| compound | case | functional | remark | +1/0 CTL referenced to the 4H-SiC VBM [eV] | 0/-1 CTL referenced to the 4H-SiC VBM [eV] |
|---|---|---|---|---|---|
| B on C's site near the interface of SiO2 on the polar faces of 4H-SiC | 3.8 Å into the 4H-SiC from interface 1, the Si face, (0001), of 4H-SiC against SiO2 | HISS | one site in one model; the same calculation in HSE06 missed its lab check | 0.17 | 0.85 |